Calculated properties

Compound & Space group & System & Functional & Remark & Result \\
\hline
(100) surface of Si$_{0.5}$Ge$_{0.5}$ in the 2×1 reconstruction with one H at each end of every dimer & - & etch step (*GeH)(*Si)2SiF + HF(g) + H2O(g) → (*Si)2SiF2 + *GeH2 + H2O(g) (HF breaking the Si-Ge dimer bond, with H2O as the proton's relay), initial coordination shell of Si: F at 1.62 Å, two Si at 2.35 and 2.36 Å, Ge at 2.46 Å, rupture of the 2.46 Å bond, supercell area 1.22 nm² & transition-state theory on HSE06-D3(BJ)//r2SCAN+rVV10 & r2SCAN+rVV10 missed its lab check on barriers; one random arrangement of the alloy & log10 k (k in s⁻¹, reaction from the adsorbed state, 25 °C) -3.2; log10 k (k in s⁻¹, reaction from the adsorbed state, 250 °C) 2.8; log10 k (k in s⁻¹, reaction from the adsorbed state, 600 °C) 5.9 \\
Pt(111) (clean surface) & - & reaction HfCl4 → HfCl3* + Cl* at a full inhibitor layer of bis(dimethylamino)dimethylsilane (bound by SiMe2(NMe2)2 → SiC6H17N2* + ½ H2; 1.2 per nm²), 1.67 nm² slab cell, gas phase at 10 Pa & transition-state theory on optB88-vdW//r2SCAN+rVV10 & not checked against measurements; with estimated vibrations & Arrhenius activation energy of the reaction from the adsorbed state at 250 °C 0.41 eV; base-10 logarithm of the unimolecular rate constant from the adsorbed state in s⁻¹ at 250 °C 9.1; log10(k$_{rev}$/s⁻¹) at 250 °C 11.4; log10 of the forward turnover frequency in s⁻¹ at 250 °C, neglecting the reverse reaction 4.1 \\
amorphous MoO$_3$ with 4.1 OH/nm² (model of the native oxide on Mo) & - & reaction O-H* + RuO4 → O* and (RuO4·H)*, surface cell area 1.46 nm² & rev-vdW-DF2//r2SCAN+rVV10 & not checked against measurements; one patch of a glass that a learned potential made & reaction energy from the separated reactants to the adsorbed products 0.70 eV \\
Ge at a Σ = 5 (001) twist boundary in bcc Mo & - & solute coverage of one atom per 0.99 nm² & r2SCAN meta-GGA & not checked against measurements & solute segregation energy at the as-cleaved fracture surface, no redistribution to more stable sites, relative to a substitutional site in bulk Mo (negative means attraction to the surface) -1.91 eV \\
w-Zn$_{0.833}$Be$_{0.167}$O with a 180° domain wall on (10-10) & - & IDB*-type inversion domain wall (zigzag), one random occupation of a 216-site cell & PBEsol on r2SCAN+rVV10 geometries & not checked against measurements & σ$_{DW}$ 167 mJ/m²; average Peierls-type barrier for one-step motion of a flat domain wall 280 mJ/m² \\
OH-terminated a-WO$_3$ (4.1 OH/nm²) as a model for tungsten native oxide & - & reaction O-H* + Hf(MeCp)2Me(OMe) → O-Hf(MeCp)2(OMe)* + CH4 (Hf(MeCp)2Me(OMe) = methoxo(methyl)bis(methylcyclopentadienyl)hafnium), surface cell area 1.46 nm² & rev-vdW-DF2//r2SCAN+rVV10 & r2SCAN+rVV10 missed its lab check on barriers; an approximate top, which may be no true saddle; one patch of a glass that a learned potential made & E$_{TS}$ − E$_{IS}$, with the adsorbed state as initial state (IS) 0.49 eV; ΔE‡ relative to the separated reactants -0.68 eV \\
hydroxylated MgO(111) surface with 13.1 bridging OH groups per nm² & - & C atom (in C6H6N; bonded to N and 2 C) of the adsorbed product of the step OH* + aniline → NHPh* + H2O, at a coverage of 1.09/nm² & r2SCAN on r2SCAN+rVV10 geometries & the product may have lower forms & ground-state Bader charge of C 0.54 e; Bader charge on core-ionised C, counting the hole's positive charge -0.81 e; Bader electron gain ΔN of the adsorbate in response to core ionization (overestimates the transferred charge) 0.13 \\
2H-tungsten diselenide & P6$_3$/mmc & vacancy–oxygen defect pair (VSe–OSe), 2H polytype, at the measured lattice, charge 0, atom: W with 1 O at 2.05 Å and 4 Se at 2.53 to 2.54 Å, 2.1 Å from the defect & r2SCAN meta-GGA & - & ground-state Bader charge of W 1.10 e; W Bader charge variation ΔQ with respect to the perfect lattice 0.00 e \\
Cl/Si(100)-(2×1) (1 ML, one Cl per dimer atom) & - & O atom (in C4H12HfO4; bonded to C and Hf, and to Si of the surface; one of 2 alike) of reacted Hf(OMe)4 (turned into C4H12Cl2HfO4 (with Cl2 from the slab, on Si)), at a coverage of 0.85/nm² & r2SCAN ΔSCF on r2SCAN+rVV10 geometries & not checked against measurements; other products may be lower & O 1s core-electron binding energy shift (ΔCEBE) relative to O bonded to both C and Hf in gas-phase tetramethoxyhafnium 1.02 eV; initial-state part of the O 1s shift (relative to O bonded to C and Hf in gaseous Hf(OMe)4) 2.79 eV; final-state (screening) part of the O 1s shift (relative to O bonded to C and Hf in gaseous Hf(OMe)4) -1.77 eV \\
bare Ru(0001) & - & reaction C5H14NSi* + H2 → SiMe3(NMe2) + H* at a full inhibitor layer of (dimethylamino)trimethylsilane (bound by SiMe3(NMe2) → SiC5H14N* + ½ H2; 1.9 per nm²), 1.57 nm² cell & optB88-vdW//r2SCAN+rVV10 & r2SCAN+rVV10 missed its lab check on layers' densities and losses & reaction energy from the separated reactants to the adsorbed products -0.55 eV; ΔE$_{rxn}$ (separated reactants → separated products) 0.54 eV; desorption energy of the gaseous by-product 1.09 eV \\
3R-indium monoselenide & - & arsenic-on-selenium substitution (AsSe), at the 3a Wyckoff position with 3 In nearest neighbours, average distance 2.65 Å & r2SCAN+rVV10 & - & shortest As–In bond length, q = 0 2.59 Å; magnitude of the As displacement from its lattice site for defect charge 0 0.17 Å \\
monoclinic zirconia & - & arsenic-on-zirconium substitution (AsZr), lowest-energy structure taken separately for each charge & DD-r2SCAN & not checked against measurements & lowest principal value of the elastic dipole tensor for q = +1, E$_F$ = E$_{VBM}$ (positive = expansive) -19.9 eV; P$_2$ (principal elastic dipole components ordered P$_1$ ≤ P$_2$ ≤ P$_3$, positive = expansive), q = +1, E$_F$ = E$_{VBM}$ -6.3 eV; highest principal component of the elastic dipole tensor, P$_{max}$ (charge state +1, Fermi level at the valence band maximum, positive for expansion of the host) 3.3 eV \\
amorphous oxide with a metal composition of In:Ga:Zn = 2:1:1 & - & In atom (bonded to 5 O at 2.05 to 2.20 Å), defect-free, melt-quenched sample 7 & r2SCAN with semicore states & such values missed their lab check, which had only other elements; a learned potential made the glass; the sign means little, as η is near 1 & ¹¹⁵In quadrupolar coupling constant C_Q 152 MHz \\
gas-phase reaction GaCl2(NSi2H6) → GaCl2 + NSi2H6 & - & NSi2H6: disilylamido & a collision-limit estimate on PBE0-D3(BJ) & not checked against measurements & maximum possible log10 k∞ at 200 °C, k∞ in s⁻¹ -20.7; maximum possible log10 k∞ at 300 °C, k∞ in s⁻¹ -13.7; maximum possible log10 k∞ at 400 °C, k∞ in s⁻¹ -8.7 \\
thermal ALD of MoSi$_2$ films on a (10-11)-oriented, Si-terminated hexagonal MoSi$_2$ substrate by successive exposures to MoF$_5$ and SiH$_4$ & - & doses: 10 Pa for 2 s then 100 Pa for 10 s, with 5 s purges & a mean-field microkinetic model on rev-vdW-DF2 (worse than guessing on published processes) & this model missed its lab check; some by-products' volatility is assumed; saturation is unsure, as dense layers rebuild the surface; self-limited growth; the amount may depend on the film's assumed reach & net GPC (Mo, 200 °C) 8.9 atoms/nm²; net GPC (Si, 200 °C) 18 atoms/nm²; net GPC (Mo, 300 °C) 16 atoms/nm²; net GPC (Si, 300 °C) 31 atoms/nm²; net GPC (Mo, 400 °C) 18 atoms/nm²; net GPC (Si, 400 °C) 37 atoms/nm² \\
gas-phase electron-impact dissociative ionization CoO(OH)$_2$ + e⁻ → O⁺ + Co(OH)$_2$ + 2e⁻ & - & - & B2GP-PLYP-D3(BJ)//ωB97X-D3(BJ) & not checked against measurements & thermochemical threshold E$_{th}$(0 K) 15.26 eV \\
the aqueous oxidation of the Si-Si bond of SiH2F-SiH3 (a cluster model of silicon) by peracetic acid & - & 3 further explicit waters, etchant at 1 mol/L, multistep oxidation & ωB97M-V/SMD//B3LYP-D4 & this method missed its lab check; the change with temperature is unreliable & free energy of activation ΔG$_{act}$ (80 °C, max. rise from reactants or any prior minimum) 86.3 kJ/mol; common logarithm of the transition-state theory (TST) rate per bond per second in 1 molar etchant at 80 °C 0.1 \\
nickel monoaluminide (NiAl) & Pm-3m & freestanding 0.74 nm thick membrane with (111) surface orientation, made, conduction along [1-21] at 300 K, ordered array of 7.1 nitrogen adatoms per nm² on the upper face of 9 atomic layers ending in aluminum on both sides & r2SCAN meta-GGA & not checked against measurements & width-normalized ballistic conductance 6.51 G₀/nm; Sharvin conductance per unit area 0.678 ×10¹⁵ S/m²; ballistic conductance per unit area relative to bulk 0.648; CRTA conductivity divided by the bulk value at identical τ 0.387; ballistic conductance ratio G/G$_{clean}$ (same crystallographic direction) 0.717 \\
near-interface H_i at the GaN(0001)/pseudomorphic Al$_{0.25}$Ga$_{0.75}$N interface & - & depth 2.7 Å in GaN from interface 1 between Ga-face (0001) GaN and Al$_{0.25}$Ga$_{0.75}$N, coordinated by 1 N at q = +1, by 3 Ga at q = -1 & HISS & one site in one model; its depth differs with its charge; the same calculation in HSE06 missed its lab check & defect effective U parameter centered on charge state 0 -1.88 eV \\
wet-etch step in which aqueous HF$_2$⁻ breaks the Si-Ge bond of the SiGe cluster model SiH$_2$(GeH$_3$)-GeH$_3$ & - & 3 additional explicit water molecules, 1 M etchant, associative mechanism & PBE0-D3(BJ)/SMD//B3LYP-D4 & this method missed its lab check & Gibbs energy ΔG of the 2-fold H-transfer transition state TS4 referenced to the separate reactants at 25 °C 84.8 kJ/mol; relative Gibbs energy of the post-reaction complex (25 °C, separated reactants as zero) -23.1 kJ/mol \\
Cr + Nb system (two neutral atoms in free space) & - & lowest-energy state found, with respect to the isolated atoms & scalar-relativistic MP2 & not checked against measurements; less sure, as one determinant describes the pair poorly & interaction energy at a separation of 1.8 Å -1.019 eV \\
antipolar orthorhombic Pbca ZrO$_2$ with a lutetium cation fraction of 18.8% and a compensating oxygen-vacancy concentration of 4.69% of O sites & - & no applied stress, one SQS realization with cell contents Zr$_{26}$Lu$_6$O$_{61}$ & DFT (PBEsol) & not checked against measurements; the polar phase is strongly distorted; a more distorted form of the stress-free antipolar phase is lower & energy relative to the polar orthorhombic Pca2_1 phase -2.7 meV per formula unit \\
LaCu$_2$ & P6/mmm & - & r2SCAN + Boltzmann transport & this method missed its lab check & phonon-limited electrical resistivity along a at 295 K 16.4 μΩ·cm; phonon-limited electrical resistivity along c at 295 K 27.7 μΩ·cm; ρ$_{ph}$,avg at 295 K (average over directions) 19.0 μΩ·cm \\
gas-phase negative ion formation via e⁻ + ScI$_2$ → ScI + I⁻ & - & - & ωB97M-V//ωB97X-D3(BJ) & not checked against measurements; a ground state's spin is unsure & thermochemical threshold E$_{th}$(0 K) 0.73 eV \\